Relaxed structures from a DFT study of an As dangling bond (backed by two Ga) near the interface of Al2O3 on As-terminated GaAs(001)

They can include metastable forms and reference structures, such as a clean host or a free molecule. Learned potentials proposed many of the starting structures, and made any amorphous part.

A reaction's end (Al56As56Ga48H6NO78, net moment 1 μB), relaxed in r2SCAN:
245
Lattice="11.3358 0 0 0 11.3358 0 -0.0883 -0.3394 31.3893" pbc="T T T"
As 9.568 3.418 0.195
As 3.625 3.541 0.278
As 1.145 6.555 0.321
As 7.496 7.271 0.349
As 0.854 0.394 0.404
H 0.074 5.497 0.529
As 10.299 10.017 0.559
As 4.833 10.133 0.739
As 6.539 0.574 0.94
Ga 8.523 5.276 1.476
Ga 11.161 2.478 1.715
Ga 2.696 5.259 1.732
Ga 5.351 2.665 1.772
Ga 0.014 8.055 1.852
Ga 5.861 8.151 1.9
Ga 2.736 10.993 1.906
Ga 8.55 10.916 2.096
As 7.04 3.933 3.061
As 4.215 6.713 3.102
As 1.312 3.83 3.202
As 9.816 6.663 3.166
As 4.105 1.139 3.308
As 9.91 1.113 3.35
As 1.417 9.467 3.288
As 7.117 9.509 3.471
Ga 5.62 5.29 4.546
Ga 8.385 2.529 4.623
Ga 11.245 5.265 4.598
Ga 2.695 2.502 4.721
Ga 2.834 8.039 4.656
Ga 11.312 10.931 4.684
Ga 5.581 11.001 4.689
Ga 8.512 8.016 4.752
As 4.206 3.899 6.045
As 1.365 6.646 6.048
As 1.354 1.015 6.12
As 7.029 1.066 6.069
As 9.833 3.884 6.068
As 7.003 6.643 6.085
As 4.191 9.522 6.071
As 9.907 9.503 6.101
Ga 11.247 2.438 7.484
Ga 5.599 2.46 7.474
Ga 2.781 5.266 7.49
Ga 8.426 5.257 7.511
Ga -0.02 8.081 7.49
Ga 5.608 8.102 7.481
Ga 2.782 10.927 7.514
Ga 8.451 10.938 7.478
As 4.215 1.017 8.905
As 9.861 1.013 8.914
As 1.361 3.832 8.9
As 7.013 3.839 8.918
As 4.186 6.694 8.907
As 9.864 6.681 8.896
As 1.371 9.495 8.918
As 7.03 9.508 8.898
Ga 2.796 2.423 10.323
Ga 8.44 2.427 10.322
Ga 5.6 5.266 10.312
Ga 11.276 5.258 10.303
Ga 2.764 8.08 10.345
Ga 8.429 8.07 10.321
Ga 5.621 10.923 10.33
Ga 11.286 10.914 10.321
As 1.403 0.978 11.726
As 7.049 1.004 11.74
As 4.19 3.879 11.746
As 9.832 3.885 11.724
As 4.192 9.485 11.744
As 9.851 9.48 11.717
As 1.354 6.637 11.755
As 7.02 6.632 11.761
Ga -0.035 2.457 13.028
Ga 5.667 2.49 13.113
Ga 5.548 8.005 13.15
Ga 11.22 8.026 13.132
Ga 8.458 10.893 13.145
Ga 8.423 5.243 13.247
Ga 2.77 5.255 13.226
Ga 2.809 10.895 13.195
As 9.95 1.03 14.42
As 4.286 1.074 14.496
As 1.329 9.393 14.523
As 6.972 9.433 14.496
As 1.303 3.801 14.553
As 7.056 3.773 14.69
As 4.186 6.646 14.709
As 9.84 6.678 14.67
Ga 0.059 11.002 15.827
Ga 2.753 2.378 15.908
Ga 5.703 10.965 15.895
Ga 8.573 2.285 16.002
Ga 8.368 8.139 16.031
Ga 5.533 5.096 16.139
Ga 11.215 5.149 16.055
Ga 2.631 8.005 16.1
As 9.441 10.115 17.12
As 3.687 10.119 17.163
As 7.569 0.443 17.394
As 1.812 0.539 17.352
As 10.073 3.517 17.493
As 3.86 3.879 17.514
As 6.981 6.7 17.511
As 1.286 6.493 17.579
H 4.633 1.522 17.681
H 0.211 7.549 17.734
H 7.787 3.816 17.819
H 5.814 2.506 18.174
N 4.818 2.315 18.293
Al 8.553 5.159 18.647
Al 10.01 9.936 19.455
Al 4.285 10.331 19.516
O 9.714 6.13 19.607
Al 6.385 7.463 19.721
O 10.873 8.416 19.905
O 5.107 8.811 20.032
O 5.405 0.323 20.074
O 2.701 2.06 20.212
O 2.281 7.648 20.19
O 8.416 10.207 20.166
O 2.607 10.417 20.161
Al 4.489 1.958 20.259
O 8.208 4.421 20.291
Al 1.214 9.166 20.347
O 0.085 10.723 20.33
Al 7.252 0.161 20.415
Al 1.497 0.647 20.412
O 5.125 6.344 20.446
O 5.544 3.43 20.487
Al 1.552 5.985 20.481
O 8.211 1.665 20.598
O 0.246 2.01 20.612
O 0.354 4.663 20.561
O 2.857 4.754 20.711
Al 3.956 7.647 20.708
Al 9.589 7.452 20.836
O 7.753 7.802 20.761
Al 7.251 3.158 20.917
Al 1.547 3.336 20.896
Al 9.917 4.804 20.909
Al 4.582 4.8 21.154
Al 9.981 1.714 21.308
Al 7.881 9.245 21.903
O 9.72 3.313 22.107
O 9.749 6.128 22.111
O 9.617 8.91 22.13
O 1.066 9.121 22.121
O 1.818 0.659 22.245
O 4.453 1.79 22.186
O 7.215 10.93 22.179
O 1.364 6.413 22.325
O 3.777 7.782 22.439
Al 10.925 10.128 22.383
O 10.128 0.399 22.462
O 7.027 2.996 22.677
O 1.518 3.495 22.826
Al 3.496 0.483 22.908
O 4.819 4.633 22.866
Al 2.06 7.937 22.943
O 4.213 10.317 22.909
O 6.686 8.528 23.172
Al 4.947 8.861 23.269
Al 5.41 2.678 23.398
Al 1.42 1.848 23.507
Al 8.601 3.122 23.47
Al 1.338 5.143 23.55
Al 7.509 0.277 23.791
Al 9.543 6.023 23.825
O 8.667 1.582 24.239
O 11.175 10.31 24.171
O 5.996 0.993 24.352
O 2.829 1.201 24.43
O 8.541 4.597 24.388
Al 10.062 0.417 24.495
O 0.026 1.746 24.507
O 11.136 5.491 24.515
O 2.724 5.67 24.55
O 8.758 7.441 24.46
Al 4.586 5.117 24.595
O 2.05 8.494 24.618
O 8.648 10.447 24.577
Al 6.73 7.704 24.837
O 4.93 3.371 24.929
O 4.921 8.279 24.939
O 6.298 5.976 25.057
Al 9.119 8.927 25.358
Al 0.778 9.519 25.366
Al 3.463 9.041 25.783
Al 7.541 4.959 25.863
O 4.255 10.626 25.932
Al 5.602 0.412 25.98
Al 2.869 0.579 26.115
Al 0.012 2.014 26.261
Al 10.839 5.126 26.286
Al 2.669 6.074 26.339
O 7.576 8.538 26.288
O 10.735 8.784 26.295
O 1.921 10.372 26.33
O 10.334 0.558 26.471
O 4.095 5.081 26.466
Al 4.719 3.433 26.705
O 10.643 3.495 26.658
O 9.064 5.668 26.661
O 4.451 1.554 26.821
O 1.704 1.869 26.794
O 6.981 0.103 26.91
O 3.118 7.719 26.945
O 6.558 3.888 26.956
O 1.063 5.671 26.964
Al 7.729 8.4 28.015
Al 11.121 8.747 28.103
Al 10.327 0.417 28.244
O 3.745 3.187 28.402
Al 8.883 5.627 28.439
Al 1.687 2.392 28.533
O 7.461 6.733 28.529
Al 6.929 0.172 28.626
O 9.42 8.65 28.624
O 0.19 10.419 28.649
Al 4.423 1.427 28.725
Al 6.801 3.595 28.729
O 1.014 7.655 28.696
Al 2.942 7.735 28.744
O 11.155 1.89 28.75
O 8.471 4.007 28.93
O 10.54 5.461 28.943
Al 1.016 5.765 28.897
O 5.128 -0.216 28.986
O 6.216 1.954 28.981
O 8.802 0.079 29.086
O 2.636 0.935 29.073
O 2.884 5.932 29.066
O 1.102 3.923 29.207
O 7.124 9.568 29.225
O 4.845 7.813 29.27
Al 10.578 3.588 29.406
O 5.635 4.88 29.384
O 2.93 9.458 29.364
Al 3.873 4.514 29.619
Al 1.744 10.784 29.557
Al 6.101 6.577 29.738
Al 4.747 9.568 29.726
Al 8.82 9.805 29.927
H 6.832 0.399 30.873

A reaction's end (Al56As56Ga48H6NO78, net moment 1 μB), relaxed in r2SCAN:
245
Lattice="11.3358 0 0 0 11.3358 0 -0.0883 -0.3394 31.3893" pbc="T T T"
As 9.655 3.421 0.05
As 3.674 3.51 0.26
As 1.13 6.516 0.268
As 7.537 7.229 0.296
As 1.121 0.515 0.408
H 0.073 5.46 0.532
As 10.316 10.042 0.503
As 4.925 10.141 0.725
As 6.619 0.585 0.906
Ga 8.6 5.242 1.383
Ga 11.271 2.478 1.56
Ga 5.437 2.668 1.735
Ga 2.741 5.272 1.672
Ga 0.008 8.128 1.735
Ga 5.941 8.167 1.859
Ga 2.881 11.069 1.875
Ga 8.625 10.903 2.026
As 7.118 3.958 3.003
As 4.271 6.742 3.029
As 1.36 3.849 3.132
As 9.885 6.679 3.087
As 9.986 1.152 3.239
As 1.494 9.502 3.181
As 4.223 1.178 3.308
As 7.186 9.534 3.431
Ga 8.483 2.555 4.538
Ga 5.69 5.335 4.465
Ga 11.317 5.305 4.519
Ga 2.892 8.092 4.568
Ga 0.057 10.976 4.567
Ga 2.764 2.553 4.655
Ga 8.599 8.044 4.679
Ga 5.678 11.034 4.658
As 1.413 1.064 6.042
As 7.125 1.12 6.012
As 9.903 3.932 5.998
As 4.271 3.966 5.978
As 1.439 6.696 5.969
As 7.069 6.694 6.016
As 4.253 9.565 6.008
As 9.989 9.562 6.015
Ga -0.018 2.496 7.407
Ga 5.68 2.533 7.379
Ga 2.856 5.34 7.422
Ga 8.496 5.313 7.426
Ga 0.062 8.142 7.389
Ga 5.684 8.166 7.408
Ga 2.85 10.99 7.428
Ga 8.544 10.998 7.402
As 4.283 1.106 8.804
As 1.422 3.908 8.829
As 7.081 3.908 8.845
As 9.938 6.756 8.799
As 1.437 9.56 8.835
As 7.105 9.588 8.827
As 9.934 1.082 8.858
As 4.261 6.773 8.851
Ga 2.869 2.506 10.227
Ga 8.503 2.506 10.249
Ga -0.007 5.341 10.217
Ga 5.683 5.348 10.235
Ga 8.527 8.155 10.218
Ga 0.023 10.971 10.237
Ga 5.697 11.043 10.222
Ga 2.839 8.179 10.268
As 1.479 1.045 11.625
As 4.255 9.646 11.642
As 7.111 1.099 11.687
As 4.26 3.962 11.661
As 9.881 3.977 11.66
As 1.403 6.738 11.666
As 7.134 6.725 11.663
As 9.915 9.564 11.66
Ga 0.022 2.506 12.893
Ga 5.698 8.201 12.942
Ga 5.728 2.596 13.05
Ga 2.81 5.337 13.096
Ga 11.287 8.113 13.068
Ga 2.887 11.038 13.145
Ga 8.518 10.981 13.085
Ga 8.495 5.352 13.206
As 10.019 1.12 14.351
As 1.369 3.821 14.399
As 4.271 6.888 14.401
As 4.35 1.226 14.493
As 1.363 9.54 14.463
As 7.039 9.539 14.456
As 7.067 3.914 14.648
As 9.938 6.775 14.655
Ga 0.122 11.142 15.822
Ga 8.715 2.412 15.937
Ga 2.826 2.55 15.925
Ga 11.235 5.064 15.915
Ga 5.484 5.457 15.926
Ga 2.857 8.243 15.887
Ga 5.78 11.104 15.851
Ga 8.435 8.233 16
As 1.94 6.123 16.965
H 6.813 3.693 17.129
As 9.502 10.207 17.105
As 3.75 10.274 17.128
As 7.639 0.534 17.346
As 1.875 0.688 17.355
As 3.711 4.423 17.351
As 10.139 3.613 17.498
As 7.043 6.782 17.466
N 6.921 3.7 18.145
H 7.162 2.731 18.374
H 1.498 6.36 18.388
H 5.996 3.902 18.523
Al 8.465 5.04 18.652
Al 9.953 9.904 19.453
Al 4.21 10.339 19.497
O 9.614 6.053 19.663
Al 6.319 7.462 19.671
O 10.795 8.361 19.886
O 5.015 8.805 20.004
O 5.319 0.375 20.097
O 8.343 10.172 20.147
O 2.141 7.511 20.222
O 2.542 10.342 20.188
O 2.69 1.989 20.343
O 5.03 6.321 20.339
O 0.037 10.677 20.329
Al 7.213 0.136 20.433
O 8.116 4.37 20.384
Al 1.109 9.098 20.378
Al 1.432 0.584 20.48
O 8.147 1.639 20.637
O 5.418 3.303 20.57
Al 4.401 1.838 20.687
O 0.21 1.973 20.655
O 0.299 4.642 20.669
Al 3.864 7.622 20.663
O 2.789 4.688 20.819
Al 1.5 5.918 20.826
O 7.672 7.767 20.759
Al 9.513 7.396 20.854
Al 7.171 3.106 21.032
Al 1.483 3.282 21.003
Al 9.83 4.769 20.973
Al 4.534 4.819 21.197
Al 9.936 1.668 21.346
Al 7.816 9.189 21.904
O 9.554 8.88 22.131
O 9.654 3.25 22.156
O 9.712 6.091 22.18
O 0.983 9.06 22.156
O 7.175 10.889 22.199
O 1.71 0.612 22.34
O 4.38 1.656 22.443
O 3.688 7.782 22.394
O 10.081 0.36 22.49
O 1.297 6.374 22.541
Al 10.852 10.087 22.474
O 6.949 2.862 22.779
O 1.45 3.437 22.94
O 4.804 4.964 22.863
Al 2.016 7.934 23.025
O 4.169 10.254 22.967
Al 3.329 0.341 23.066
O 6.644 8.489 23.182
Al 4.897 8.777 23.274
Al 8.567 3.029 23.539
Al 5.488 2.309 23.646
Al 1.313 1.797 23.659
Al 7.545 0.138 23.841
Al 1.293 5.07 23.754
Al 9.521 5.938 23.91
O 11.188 10.322 24.239
O 8.625 1.492 24.315
O 8.493 4.512 24.419
O 6.027 0.799 24.477
O 2.717 1.085 24.549
O 8.733 7.385 24.478
Al 4.59 5.108 24.597
O 8.673 10.352 24.628
Al 10.04 0.375 24.686
O -0.07 1.772 24.694
O 11.074 5.376 24.667
O 2.707 5.617 24.656
O 2.034 8.514 24.675
Al 6.71 7.644 24.846
O 4.883 3.326 24.888
O 4.883 8.201 24.937
O 6.291 5.933 25.096
Al 9.099 8.828 25.43
Al 0.752 9.506 25.463
Al 3.458 8.956 25.834
Al 7.506 4.907 25.893
O 4.218 10.538 26.033
Al 5.599 0.259 26.123
Al 2.828 0.529 26.261
O 7.522 8.493 26.289
O 10.711 8.718 26.345
O 1.865 10.351 26.449
Al -0.052 1.961 26.513
O 4.156 5.023 26.492
Al 10.798 5.116 26.507
Al 2.71 5.987 26.452
O 10.276 0.462 26.57
Al 4.721 3.366 26.701
O 8.993 5.648 26.655
O 4.476 1.498 26.833
O 1.703 1.904 26.816
O 6.55 3.777 26.932
O 7.02 -0.01 26.985
O 10.563 3.468 26.98
O 1.1 5.593 27.004
O 3.133 7.656 26.988
Al 7.657 8.368 28.018
Al 11.083 8.662 28.191
Al 10.303 0.257 28.361
O 3.733 3.133 28.41
Al 8.826 5.661 28.445
O 7.379 6.699 28.494
Al 1.761 2.366 28.569
O 9.349 8.571 28.637
Al 6.945 0.117 28.705
O 11.189 1.751 28.674
Al 6.806 3.551 28.721
O 10.534 5.498 28.738
O 1.029 7.606 28.726
O 0.193 10.314 28.729
Al 4.448 1.391 28.763
Al 2.951 7.695 28.792
O 8.463 4.013 28.882
O 5.138 -0.244 28.995
O 2.676 0.855 28.973
O 6.236 1.915 28.991
Al 1.026 5.724 28.96
O 2.9 5.868 29.043
Al 10.529 3.525 29.097
O 8.766 -0.061 29.175
O 1.054 3.869 29.162
O 7.013 9.477 29.25
O 4.824 7.742 29.3
O 5.645 4.821 29.354
O 2.971 9.415 29.388
Al 3.898 4.471 29.624
Al 1.786 10.738 29.584
Al 4.816 9.513 29.727
Al 6.077 6.517 29.757
Al 8.701 9.629 30.057
H 6.9 0.441 30.838

A reaction's end (Al56As56Ga48H6NO78, net moment 1 μB), relaxed in r2SCAN:
245
Lattice="11.3358 0 0 0 11.3358 0 -0.0883 -0.3394 31.3893" pbc="T T T"
As 9.629 3.473 0.054
As 3.632 3.532 0.282
As 1.12 6.535 0.276
As 7.549 7.322 0.317
As 0.871 0.411 0.385
H 0.053 5.482 0.523
As 10.33 10.03 0.57
As 4.855 10.163 0.741
As 6.565 0.597 0.924
Ga 8.582 5.293 1.394
Ga 11.163 2.53 1.628
Ga 2.704 5.284 1.695
Ga 5.379 2.687 1.755
Ga 0.037 8.079 1.813
Ga 5.897 8.191 1.873
Ga 2.753 11.032 1.885
Ga 8.573 10.951 2.081
As 7.068 3.992 2.993
As 4.231 6.758 3.039
As 9.834 6.695 3.117
As 1.31 3.867 3.151
As 1.436 9.501 3.247
As 4.117 1.181 3.279
As 9.93 1.178 3.29
As 7.136 9.552 3.447
Ga 5.641 5.347 4.481
Ga 11.262 5.312 4.547
Ga 8.402 2.594 4.559
Ga 2.862 8.089 4.604
Ga -0.007 10.989 4.621
Ga 5.593 11.053 4.647
Ga 2.702 2.561 4.672
Ga 8.539 8.059 4.706
As 7.035 1.144 5.998
As 4.21 3.977 5.976
As 9.838 3.95 6.012
As 1.38 6.707 5.978
As 7.01 6.705 6.029
As 4.198 9.584 6.02
As 9.921 9.571 6.038
As 1.356 1.079 6.064
Ga 5.605 2.547 7.395
Ga 11.247 2.507 7.424
Ga 2.79 5.346 7.428
Ga 0.002 8.148 7.411
Ga 5.623 8.178 7.421
Ga 8.456 11.021 7.394
Ga 8.434 5.328 7.453
Ga 2.787 11 7.453
As 4.215 1.118 8.818
As 9.843 1.095 8.843
As 1.352 3.923 8.824
As 7.01 3.919 8.848
As 4.189 6.784 8.84
As 9.877 6.769 8.814
As 1.37 9.568 8.845
As 7.036 9.611 8.817
Ga 2.787 2.521 10.232
Ga 11.265 5.343 10.237
Ga 5.609 5.365 10.233
Ga 8.458 8.188 10.218
Ga 5.63 11.047 10.237
Ga 11.257 10.977 10.225
Ga 8.425 2.512 10.261
Ga 2.777 8.181 10.279
As 1.355 1.069 11.584
As 4.193 3.972 11.644
As 7.049 6.768 11.633
As 4.196 9.645 11.64
As 7.047 1.093 11.698
As 9.799 3.982 11.656
As 1.345 6.741 11.667
As 9.828 9.589 11.669
Ga 11.233 2.483 12.916
Ga 5.649 2.592 13.039
Ga 5.646 8.223 12.982
Ga 2.769 5.349 13.103
Ga 11.213 8.123 13.055
Ga 2.763 11.049 13.063
Ga 8.446 11.001 13.147
Ga 8.398 5.39 13.16
As 9.944 1.112 14.436
As 4.175 1.24 14.399
As 1.296 3.823 14.351
As 4.258 6.857 14.428
As 1.299 9.56 14.396
As 7.011 9.508 14.529
As 6.971 3.974 14.593
As 9.836 6.788 14.606
Ga 5.491 11.007 15.693
Ga 11.177 5.115 15.817
Ga 2.764 8.228 15.797
Ga 2.714 2.565 15.919
Ga 8.636 2.617 15.859
Ga 0.043 11.019 15.894
Ga 5.423 5.366 15.997
Ga 8.497 8.249 16.136
As 1.821 6.183 16.905
As 6.975 1.139 17.022
As 3.63 10.206 17.102
As 9.484 10.224 17.16
As 1.82 0.661 17.347
As 10.153 3.619 17.422
As 3.563 4.461 17.357
N 5.647 2.37 17.503
As 7.047 6.647 17.51
H 4.807 1.887 17.811
H 5.921 3.011 18.238
H 1.331 6.498 18.296
H 7.343 0.603 18.41
Al 8.693 5.14 18.622
Al 9.943 9.902 19.471
Al 4.183 10.21 19.461
O 9.726 6.056 19.712
Al 6.368 7.383 19.721
O 10.818 8.351 19.919
O 5.004 8.681 19.95
O 5.225 0.177 20.061
O 8.23 4.194 20.146
O 2.51 10.253 20.127
O 2.182 7.45 20.226
O 8.293 10.153 20.173
O 2.811 1.945 20.295
O 5.455 3.314 20.424
Al 1.121 9.046 20.379
Al 1.534 0.539 20.474
O 5.122 6.252 20.468
O 0.026 10.66 20.453
Al 7.271 0.227 20.571
O 8.542 1.529 20.586
Al 4.556 1.757 20.601
O 0.377 4.588 20.628
O 0.365 1.947 20.651
Al 3.901 7.517 20.687
Al 7.255 2.875 20.773
O 2.864 4.685 20.846
Al 1.541 5.876 20.828
O 7.733 7.724 20.781
Al 9.569 7.391 20.908
Al 1.62 3.245 20.958
Al 9.901 4.704 20.959
Al 4.618 4.701 21.181
Al 10.127 1.65 21.374
Al 7.859 9.213 21.877
O 9.595 8.891 22.149
O 9.805 3.264 22.153
O 9.742 6.04 22.178
O 1.044 9.01 22.162
O 1.844 0.574 22.325
O 7.245 10.899 22.274
O 4.466 1.683 22.38
O 3.751 7.704 22.426
Al 10.937 10.088 22.43
O 1.328 6.34 22.542
O 10.245 0.4 22.6
O 7.067 2.872 22.597
O 1.541 3.414 22.916
O 4.891 4.534 22.894
Al 2.068 7.895 23.029
O 4.189 10.214 22.979
Al 3.483 0.377 23.06
O 6.69 8.461 23.164
Al 4.949 8.756 23.272
Al 8.612 3.042 23.435
Al 5.505 2.613 23.464
Al 1.407 1.769 23.601
Al 1.341 5.024 23.729
Al 7.558 0.225 23.884
Al 9.559 5.912 23.906
O 11.223 10.257 24.236
O 8.695 1.547 24.297
O 6.044 0.942 24.433
O 8.515 4.494 24.389
O 2.803 1.111 24.534
O 8.787 7.375 24.475
Al 10.109 0.39 24.572
Al 4.632 5.046 24.622
O 2.785 5.584 24.615
O 8.705 10.403 24.64
O 0.039 1.77 24.657
O 11.123 5.341 24.663
O 2.09 8.461 24.687
Al 6.771 7.64 24.832
O 4.946 8.199 24.947
O 4.983 3.309 24.974
O 6.315 5.915 25.059
Al 9.159 8.861 25.374
Al 0.812 9.475 25.445
Al 3.521 8.975 25.821
Al 7.53 4.869 25.86
Al 5.631 0.349 26.046
O 4.283 10.565 25.992
Al 2.885 0.522 26.219
O 7.595 8.495 26.281
O 10.762 8.703 26.336
Al 0.023 1.969 26.43
Al 2.753 6.012 26.4
O 1.938 10.325 26.428
O 10.346 0.498 26.542
O 4.173 5.023 26.52
Al 10.846 5.101 26.489
O 9.023 5.604 26.63
Al 4.756 3.367 26.747
O 4.483 1.498 26.874
O 1.746 1.852 26.862
O 7.023 0.041 26.958
O 10.649 3.453 26.995
O 6.582 3.813 26.986
O 1.155 5.6 26.985
O 3.187 7.663 26.985
Al 7.726 8.386 28.007
Al 11.134 8.663 28.146
Al 10.356 0.302 28.309
Al 8.861 5.645 28.408
O 3.781 3.139 28.451
O 7.441 6.719 28.506
Al 1.759 2.35 28.604
O 9.42 8.584 28.647
Al 6.969 0.126 28.673
O 10.572 5.503 28.706
O 1.067 7.607 28.711
O 0.215 10.321 28.696
Al 4.469 1.386 28.777
O 11.231 1.759 28.761
Al 6.84 3.558 28.757
Al 2.982 7.696 28.778
O 8.508 4.009 28.893
Al 1.067 5.728 28.924
O 5.166 -0.25 29.01
O 6.262 1.918 29.02
O 8.824 -0.003 29.144
O 2.69 0.877 29.11
Al 10.569 3.528 29.084
O 2.933 5.888 29.096
O 1.091 3.886 29.172
O 7.12 9.518 29.244
O 4.864 7.777 29.301
O 5.687 4.845 29.419
O 2.967 9.417 29.392
Al 3.927 4.482 29.648
Al 1.774 10.73 29.576
Al 4.785 9.534 29.745
Al 6.125 6.557 29.751
Al 8.809 9.707 29.982
H 6.857 0.425 30.859

A reaction's end (Al56As56Ga48H6NO78, net moment 1 μB), relaxed in HSE06:
245
Lattice="11.3358 0 0 0 11.3358 0 -0.0883 -0.3394 31.3893" pbc="T T T"
As 9.626 3.449 0.031
As 3.634 3.507 0.257
As 1.114 6.492 0.263
As 7.554 7.307 0.305
As 0.871 0.377 0.385
H 0.048 5.437 0.512
As 10.338 10.013 0.547
As 4.865 10.13 0.738
As 6.562 0.557 0.926
Ga 8.586 5.263 1.381
Ga 11.17 2.505 1.611
Ga 5.386 2.66 1.746
Ga 2.711 5.25 1.689
Ga 0.043 8.04 1.801
Ga 5.903 8.144 1.873
Ga 2.764 10.99 1.884
Ga 8.585 10.912 2.08
As 7.09 3.941 2.997
As 9.848 6.648 3.116
As 4.247 6.704 3.052
As 1.331 3.819 3.152
As 1.449 9.451 3.245
As 4.14 1.134 3.278
As 9.956 1.134 3.289
As 7.153 9.503 3.448
Ga 5.665 5.285 4.496
Ga 8.426 2.535 4.574
Ga 11.282 5.261 4.557
Ga 2.877 8.034 4.619
Ga 0.015 10.937 4.63
Ga 2.727 2.505 4.682
Ga 8.558 8.005 4.716
Ga 5.618 11 4.66
As 7.079 1.067 6.028
As 4.252 3.898 6.002
As 9.875 3.881 6.032
As 1.409 6.64 6.009
As 7.046 6.633 6.049
As 4.233 9.515 6.038
As 1.396 1.009 6.081
As 9.955 9.503 6.056
Ga 11.293 2.435 7.449
Ga 5.651 2.463 7.436
Ga 5.657 8.098 7.448
Ga 8.502 10.937 7.438
Ga 2.83 5.264 7.456
Ga 8.473 5.253 7.482
Ga 0.031 8.082 7.453
Ga 2.827 10.924 7.482
As 4.269 1.019 8.866
As 9.916 1.004 8.883
As 1.412 3.828 8.867
As 7.071 3.828 8.893
As 4.24 6.686 8.878
As 9.918 6.679 8.863
As 1.422 9.49 8.892
As 7.087 9.505 8.863
Ga 2.851 2.422 10.293
Ga 8.505 2.416 10.303
Ga -0.005 5.255 10.277
Ga 5.657 5.258 10.284
Ga 2.82 8.073 10.319
Ga 8.489 8.07 10.291
Ga 0.006 10.911 10.3
Ga 5.682 10.931 10.289
As 1.468 0.973 11.703
As 7.114 0.991 11.723
As 4.247 3.873 11.721
As 9.903 3.87 11.71
As 1.41 6.63 11.736
As 7.088 6.622 11.728
As 4.255 9.498 11.698
As 9.908 9.477 11.701
Ga 0.06 2.462 13.03
Ga 5.725 2.48 13.087
Ga 5.625 8.028 13.086
Ga 11.277 8.022 13.119
Ga 8.517 10.88 13.146
Ga 2.827 5.242 13.208
Ga 8.488 5.229 13.225
Ga 2.879 10.894 13.173
As 10.036 1.015 14.412
As 4.372 1.047 14.484
As 1.399 9.398 14.501
As 7.043 9.4 14.497
As 1.424 3.769 14.574
As 4.238 6.707 14.632
As 7.106 3.764 14.669
As 9.923 6.636 14.652
Ga 0.15 10.996 15.835
Ga 5.77 10.937 15.893
Ga 8.694 2.297 15.97
Ga 2.922 2.356 15.964
Ga 5.537 5.146 16.024
Ga 8.438 8.065 16.015
Ga -0.022 5.112 16.051
Ga 2.683 8.009 16.084
As 9.54 10.026 17.104
As 3.733 10.128 17.157
As 7.701 0.326 17.348
As 1.897 0.541 17.366
As 3.902 4.035 17.44
As 10.118 3.56 17.507
As 7.04 6.63 17.537
As 1.354 6.505 17.568
H 0.268 7.566 17.701
H 7.677 2.848 18.077
H 6.23 2.135 18.304
H 6.304 3.743 18.306
N 6.809 2.909 18.609
Al 8.775 5.256 18.637
Al 10.04 9.91 19.466
Al 4.28 10.345 19.506
O 9.801 6.179 19.711
Al 6.395 7.437 19.752
O 5.37 0.415 20.048
O 10.893 8.42 19.985
O 5.106 8.814 20.045
O 8.24 4.434 20.224
O 8.444 10.161 20.173
O 2.619 10.419 20.202
O 2.703 2.04 20.277
O 2.261 7.64 20.253
O 0.097 10.728 20.343
Al 7.315 0.147 20.376
Al 1.216 9.174 20.404
Al 1.489 0.639 20.462
O 5.337 3.354 20.536
O 5.106 6.333 20.469
O 8.291 1.622 20.568
Al 4.404 1.864 20.627
O 0.261 2.008 20.63
Al 7.183 3.101 20.581
O 0.334 4.664 20.62
Al 1.511 5.994 20.568
Al 3.95 7.653 20.727
O 2.803 4.763 20.766
O 7.755 7.784 20.807
Al 1.519 3.34 20.947
Al 9.609 7.469 20.942
Al 9.897 4.804 20.976
Al 4.521 4.796 21.18
Al 9.992 1.715 21.312
Al 7.872 9.24 21.918
O 9.73 3.312 22.101
O 7.202 10.924 22.143
O 9.729 6.114 22.195
O 9.61 8.925 22.193
O 1.065 9.137 22.176
O 1.771 0.657 22.313
O 4.371 1.723 22.381
O 1.316 6.419 22.403
Al 10.925 10.145 22.44
O 10.163 0.425 22.495
O 6.981 2.931 22.479
O 3.772 7.766 22.461
O 1.486 3.487 22.88
O 4.803 4.598 22.885
Al 2.058 7.935 22.982
O 4.157 10.284 22.965
Al 3.397 0.417 23.06
O 6.674 8.544 23.195
Al 8.503 3.106 23.346
Al 4.934 8.847 23.3
Al 5.445 2.702 23.39
Al 1.346 1.852 23.579
Al 1.292 5.131 23.619
Al 7.502 0.27 23.762
Al 9.505 5.961 23.909
O 8.63 1.597 24.187
O 11.183 10.36 24.223
O 8.442 4.537 24.343
O 6.01 0.968 24.368
Al 10.036 0.459 24.531
O 2.725 1.168 24.52
O 8.736 7.422 24.482
O -0.033 1.83 24.618
Al 4.575 5.095 24.607
O 11.087 5.399 24.619
O 2.72 5.664 24.56
O 8.648 10.459 24.568
O 2.044 8.505 24.651
Al 6.729 7.696 24.85
O 4.995 3.362 24.94
O 4.922 8.28 24.966
O 6.263 5.973 25.055
Al 9.109 8.929 25.346
Al 0.773 9.53 25.403
Al 7.477 4.907 25.829
Al 3.462 9.036 25.809
Al 5.604 0.399 25.991
O 4.239 10.628 25.953
Al 2.85 0.563 26.193
Al 2.688 6.063 26.345
O 7.571 8.558 26.279
O 10.722 8.77 26.298
Al -0.018 2.005 26.395
Al 10.817 5.124 26.441
O 1.918 10.347 26.393
O 10.289 0.553 26.508
O 4.088 5.041 26.459
O 8.991 5.611 26.597
Al 4.724 3.406 26.712
O 4.453 1.544 26.835
O 1.701 1.875 26.832
O 6.971 0.086 26.933
O 10.628 3.487 26.973
O 6.535 3.867 26.971
O 1.105 5.647 26.957
O 3.142 7.699 26.956
Al 7.717 8.414 28
Al 11.113 8.702 28.111
Al 10.327 0.339 28.275
O 3.761 3.17 28.418
Al 8.832 5.65 28.377
O 7.429 6.745 28.485
Al 6.935 0.153 28.644
Al 1.723 2.37 28.57
O 9.407 8.621 28.624
Al 4.446 1.417 28.742
O 11.205 1.788 28.735
Al 6.798 3.589 28.736
O 10.538 5.517 28.699
O 1.033 7.637 28.691
O 0.192 10.361 28.659
Al 2.957 7.718 28.75
O 8.467 4.028 28.881
Al 1.036 5.754 28.893
O 5.139 -0.222 29.005
O 6.232 1.945 28.994
O 8.8 0.029 29.11
O 2.662 0.902 29.068
Al 10.555 3.558 29.064
O 1.074 3.911 29.137
O 2.902 5.916 29.076
O 7.111 9.547 29.228
O 4.844 7.802 29.279
O 5.652 4.879 29.402
O 2.945 9.438 29.37
Al 1.753 10.755 29.547
Al 3.894 4.504 29.627
Al 6.109 6.583 29.733
Al 4.759 9.556 29.731
Al 8.802 9.749 29.954
H 6.856 0.392 30.862
